According to r²SCAN, Pd4Zr3As4 (space group Pm, No. 6) has an elastic stiffness C44 of 58.3 GPa, an elastic stiffness C55 of 49.6 GPa, an elastic stiffness C66 of 71.7 GPa, an elastic stiffness C15 of 2.5 GPa, an elastic stiffness C25 of 0.5 GPa and an elastic stiffness C35 of 6.6 GPa.
According to r²SCAN, RhNiLa2B2N2 (space group P-4m2, No. 115) has an elastic stiffness C11 of 243 GPa, an elastic stiffness C12 of 127 GPa, an elastic stiffness C13 of 126 GPa, an elastic stiffness C33 of 271 GPa, an elastic stiffness C44 of 71.8 GPa and an elastic stiffness C66 of 117 GPa.
At the r2SCAN+rVV10 level, C10H14Cu2I2N4Se2 (space group P21/c) shows an elastic stiffness C46 of -1.4 GPa.
According to r²SCAN, PdAg4Au2 (space group Cmmm) (remark: elastically unstable) has an elastic stiffness C44 of -13.3 GPa, an elastic stiffness C55 of 45.4 GPa and an elastic stiffness C66 of 27.2 GPa.
At the r²SCAN level, Sc3RuPt2Ga3 (space group P-62m) shows an elastic stiffness C11 of 232 GPa, an elastic stiffness C12 of 118 GPa, an elastic stiffness C13 of 102 GPa, an elastic stiffness C33 of 159 GPa and an elastic stiffness C44 of 56.6 GPa.
At the r²SCAN level, ZnNi3Ca3 (space group Cmcm, No. 63) shows an elastic stiffness C11 of 103 GPa, an elastic stiffness C12 of 40.0 GPa, an elastic stiffness C13 of 48.4 GPa, an elastic stiffness C22 of 80.3 GPa, an elastic stiffness C23 of 42.2 GPa and an elastic stiffness C33 of 100 GPa.
At the r²SCAN level, CuSr2AsN (space group P2_1/m, No. 11) shows an elastic stiffness C44 of 40.7 GPa, an elastic stiffness C55 of 28.9 GPa, an elastic stiffness C66 of 31.5 GPa, an elastic stiffness C15 of 4.1 GPa, an elastic stiffness C25 of 2.0 GPa and an elastic stiffness C35 of -1.2 GPa.
According to r²SCAN, GaScO3 (space group C2/c, No. 15) has an elastic stiffness C11 of 234 GPa, an elastic stiffness C12 of 129 GPa, an elastic stiffness C13 of 123 GPa, an elastic stiffness C22 of 241 GPa, an elastic stiffness C23 of 115 GPa and an elastic stiffness C33 of 301 GPa.
According to r²SCAN, Zn4Ag3Pt (space group P4/mmm, No. 123) has an elastic stiffness C11 of 176 GPa, an elastic stiffness C12 of 78.1 GPa, an elastic stiffness C13 of 113 GPa, an elastic stiffness C33 of 123 GPa, an elastic stiffness C44 of 62.5 GPa and an elastic stiffness C66 of 33.9 GPa.
At the r2SCAN+rVV10 level, C12H14CaN8 (space group P2_1/c, No. 14) shows an elastic stiffness C11 of 27.6 GPa, an elastic stiffness C12 of 13.2 GPa, an elastic stiffness C13 of 7.3 GPa, an elastic stiffness C22 of 23.7 GPa, an elastic stiffness C23 of 14.8 GPa and an elastic stiffness C33 of 30.1 GPa.
According to r²SCAN, Ag2LaCa2Ge2 (space group R-3m, No. 166) has an elastic stiffness C11 of 131 GPa, an elastic stiffness C12 of 42.9 GPa, an elastic stiffness C13 of 25.0 GPa, an elastic stiffness C33 of 48.7 GPa, an elastic stiffness C44 of 34.7 GPa and an elastic stiffness C14 of 4.8 GPa.
According to r²SCAN, Pd2Y2B2CN (space group P4mm, No. 99) has an elastic stiffness C11 of 248 GPa, an elastic stiffness C12 of 126 GPa, an elastic stiffness C13 of 111 GPa, an elastic stiffness C33 of 333 GPa, an elastic stiffness C44 of 79.9 GPa and an elastic stiffness C66 of 123 GPa.
According to r²SCAN, Mg2YLa4 (space group R-3m, No. 166) has an elastic stiffness C11 of 55.5 GPa, an elastic stiffness C12 of 25.9 GPa, an elastic stiffness C13 of 15.0 GPa, an elastic stiffness C33 of 73.2 GPa, an elastic stiffness C44 of 14.7 GPa and an elastic stiffness C14 of 8.1 GPa.
At the r²SCAN level, Mn2ScC2 (space group Fddd, No. 70) shows an elastic stiffness C11 of 342 GPa, an elastic stiffness C12 of 120 GPa, an elastic stiffness C13 of 160 GPa, an elastic stiffness C22 of 426 GPa, an elastic stiffness C23 of 102 GPa and an elastic stiffness C33 of 313 GPa.
At the r2SCAN+U level, V3ZrBa4O12 (space group C2, No. 5) shows an elastic stiffness C46 of -3.2 GPa.
According to r2SCAN+rVV10, Ag2Y2Te3S (space group Cm, No. 8) has an elastic stiffness C44 of 29.2 GPa, an elastic stiffness C55 of 25.7 GPa, an elastic stiffness C66 of 19.7 GPa, an elastic stiffness C15 of -0.7 GPa, an elastic stiffness C25 of -0.6 GPa and an elastic stiffness C35 of -0.8 GPa.
According to r²SCAN, Al4Gd4O11 (space group P1, No. 1) has an elastic stiffness C11 of 355 GPa, an elastic stiffness C12 of 104 GPa, an elastic stiffness C13 of 141 GPa, an elastic stiffness C22 of 260 GPa, an elastic stiffness C23 of 106 GPa and an elastic stiffness C33 of 328 GPa.
At the r2SCAN+rVV10 level, C5H8N2O (space group P-1, No. 2) shows an elastic stiffness C24 of -4.5 GPa, an elastic stiffness C25 of 1.5 GPa, an elastic stiffness C26 of 1.3 GPa, an elastic stiffness C34 of -7.9 GPa, an elastic stiffness C35 of 5.6 GPa and an elastic stiffness C36 of 1.4 GPa.
According to r²SCAN, NiBaSe2 (space group P4/nmm, No. 129) has an elastic stiffness C11 of 69.8 GPa, an elastic stiffness C12 of 43.9 GPa, an elastic stiffness C13 of 17.8 GPa, an elastic stiffness C33 of 96.3 GPa, an elastic stiffness C44 of 16.7 GPa and an elastic stiffness C66 of 39.7 GPa.
At the r2SCAN+rVV10 level, C10H9ClN2O (space group P-1, No. 2) shows an elastic stiffness C45 of 0.7 GPa, an elastic stiffness C46 of 0.9 GPa and an elastic stiffness C56 of 2.9 GPa.
According to r²SCAN, Tb2O3 (space group Ia-3) has an elastic stiffness C11 of 224 GPa, an elastic stiffness C12 of 117 GPa and an elastic stiffness C44 of 73.9 GPa.
According to r²SCAN, NdGeBO5 (space group P2_1/c, No. 14) has an elastic stiffness C11 of 210 GPa, an elastic stiffness C12 of 99.8 GPa, an elastic stiffness C13 of 89.6 GPa, an elastic stiffness C22 of 233 GPa, an elastic stiffness C23 of 98.1 GPa and an elastic stiffness C33 of 238 GPa.
At the r²SCAN level, K2H7P3O9 (space group P-1, No. 2) shows an elastic stiffness C45 of 2.5 GPa, an elastic stiffness C46 of -0.8 GPa and an elastic stiffness C56 of 2.5 GPa.
At the r²SCAN level, ZrTi2Ni (space group Cmcm) shows an elastic stiffness C11 of 151 GPa, an elastic stiffness C12 of 112 GPa, an elastic stiffness C13 of 106 GPa, an elastic stiffness C22 of 236 GPa, an elastic stiffness C23 of 77.3 GPa and an elastic stiffness C33 of 169 GPa.